Simulation summary

We ran HSE06 on S substituting for O in ZrSiO4 (I41/amd) (1 in 32) and found that its lattice constant a is 6.674 Å, its c-axis length is 6.007 Å, its mean separation between the doped site and its nearest neighbour (NN) is 1.998 Å and its relative change in mean atomic volume is 2.415 %. When palladium substituting for iridium (site 1 of 3) in Ir4MgSb3Sr2 (#21) (1 out of 12) is calculated with r²SCAN, the lattice constant a is 6.236 Å, the b-axis lattice constant is 6.248 Å, the c-axis length is 11.07 Å, the mean dopant-site bond length (CN = 4) is 2.675 Å and the relative change in mean atomic volume is 0.681 %. When Sc3Ru2Co (C2/m) is calculated with r²SCAN, the lattice constant a is 4.477 Å, the b-axis lattice constant is 13.40 Å and the c-axis length is 3.171 Å. When titanium substituting for gallium in GaLiSe4Zn2 (#121) (1 out of 4) is calculated with r²SCAN, the lattice constant a is 5.730 Å, the c-axis length is 11.26 Å, the mean dopant-site bond length (CN = 4) is 2.474 Å and the relative change in mean atomic volume is 0.854 %. When Cu8Rh (#139) is calculated with r²SCAN, the lattice constant a is 7.615 Å, the c-axis length is 3.649 Å, the mass per unit volume is 9.595 g/cc, the mean NN distance is 2.513 Å and the minimum interatomic distance is 2.495 Å. When Pb3S2Se3Sn2 (#160) is calculated with r²SCAN, the lattice constant a is 4.263 Å and the c-axis length is 52.50 Å. We ran r2SCAN+rVV10 on carbon substituting for phosphorus (3-fold site) in AlB2N2P (#156) (12.5% C doping) and found that its lattice constant a is 2.647 Å, its c-axis length is 20.34 Å, its mean dopant-site bond length (CN = 3) is 1.493 Å and its relative change in mean atomic volume is -0.864 %. We ran HSE06+D3 on GeRhTe3 (#148) and found that its lattice constant a is 6.752 Å, its c-axis length is 20.45 Å, its mass per unit volume is 6.892 g/cc, its mean NN distance is 2.566 Å and its average interlayer spacing is 6.815 Å. When Mg substituting for In (next to 4 Ag and 6 Au) in Au3Ag2In3 (C2/m) (1 in 9) is calculated with r²SCAN, the lattice constant a is 9.338 Å, the b-axis lattice constant is 3.711 Å, the c-axis length is 9.309 Å, the mean dopant-site bond length (CN = 10) is 2.899 Å and the relative change in mean atomic volume is -1.631 %. We ran PBEsol on FeMnNi2 (#47) (remark: not the ground state) and found that its lattice constant a is 2.444 Å, its b-axis lattice constant is 3.550 Å, its c-axis length is 4.900 Å, its mass per unit volume is 8.914 g/cc, its mean NN distance is 2.444 Å and its minimum interatomic distance is 2.444 Å. We ran r²SCAN on Pb4S3Te (Amm2) and found that its lattice constant a is 4.318 Å, its b-axis lattice constant is 12.25 Å and its c-axis length is 8.762 Å. When CoNi2Ga6 (P-3m1) is calculated with r²SCAN, the lattice constant a is 3.998 Å and the c-axis length is 9.614 Å. We ran PBEsol on palladium substituting for cobalt (8-fold site) in Al4Co3Ni2Ru3 (#10) (16.7% Pd doping) and found that its lattice constant a is 6.406 Å, its b-axis lattice constant is 2.919 Å, its c-axis length is 8.143 Å, its mean dopant-site bond length (CN = 8) is 2.521 Å and its relative change in mean atomic volume is 1.710 %. When cadmium substituting for thallium in Li3Tl (#225) (1 out of 8) is calculated with r²SCAN, the lattice constant a is 6.641 Å, the mean dopant-site bond length (CN = 8) is 2.905 Å and the relative change in mean atomic volume is 0.047 %. We ran r²SCAN on BaMg2MnSe4 (#63) and found that its lattice constant a is 4.124 Å, its b-axis lattice constant is 13.86 Å and its c-axis length is 13.90 Å. We ran r²SCAN on Al3Co2Ti (#123) and found that its lattice constant a is 2.810 Å, its c-axis length is 9.741 Å, its mass per unit volume is 5.327 g/cc, its mean NN distance is 2.509 Å and its minimum interatomic distance is 2.448 Å. When NaPoSSe (#22) is calculated with PBEsol (remark: doubtful: the k-mesh, or the interpolation on it, may be too coarse), the lattice constant a is 8.291 Å and the b-axis lattice constant is 8.305 Å. We ran r²SCAN on CdHgOSe (#29) and found that its lattice constant a is 6.702 Å, its b-axis lattice constant is 7.966 Å, its c-axis length is 6.433 Å, its mass per unit volume is 7.890 g/cc, its mean NN distance is 2.306 Å and its minimum interatomic distance is 2.195 Å. When zirconium substituting for cobalt in Co2FeSi (#225) (1 out of 16) is calculated with r²SCAN, the lattice constant a is 5.659 Å, the mean dopant-site bond length (CN = 8) is 2.570 Å and the relative change in mean atomic volume is 3.206 %. We ran r²SCAN on S substituting for P in WPO5 (C2/c) (1 in 4) and found that its lattice constant a is 7.029 Å, its b-axis lattice constant is 7.984 Å, its c-axis length is 7.263 Å, its mean dopant-site bond length (CN = 4) is 1.479 Å and its relative change in mean atomic volume is 0.665 %. When I4LiY (#10) is calculated with HSE06+D3, the lattice constant a is 7.518 Å, the b-axis lattice constant is 4.325 Å, the c-axis length is 7.423 Å, the mass per unit volume is 4.359 g/cc, the mean NN distance is 2.999 Å and the average bond length from I to its 3 closest atoms is 3.018 Å. We ran PBEsol on sodium substituting for gadolinium in A-type Gd2O3 (16.7% Na doping) and found that its lattice constant a is 3.712 Å, its c-axis length is 5.768 Å, its mean dopant-site bond length (CN = 7) is 2.519 Å and its relative change in mean atomic volume is -0.603 %. When Mg2ZrAu2Ga2 (C2/m) is calculated with r²SCAN, the lattice constant a is 7.585 Å, the b-axis lattice constant is 4.370 Å, the c-axis length is 8.304 Å, the mass per unit volume is 8.538 g/cc, the mean NN distance is 2.684 Å and the average bond length from Au to its 11 closest atoms is 2.896 Å. When chlorine substituting for oxygen in Ba2BiO6Os (#148) (1 out of 18) is calculated with HSE06 (remark: not the ground state), the lattice constant a is 6.071 Å, the c-axis length is 15.00 Å, the mean separation between the doped site and its nearest neighbour (NN) is 2.348 Å and the relative change in mean atomic volume is 4.136 %.